Simulation summary

With optB88-vdW, we obtain for Co8SiGe3 (P-6m2) (remark: doubtful: it includes the strain energy of another functional's geometry) a ΔEf of -0.08 eV/atom.
Calculations on Sr2HfRuO6 (C2/m) with LDA (remark: doubtful: it includes the strain energy of another functional's geometry) yield a ΔEf of -2.92 eV/atom.